First-principles data

Compound	Symmetry	Theory	Atomic volume [Å³/atom]
La3SnSb2	Immm	r²SCAN+rVV10	34.9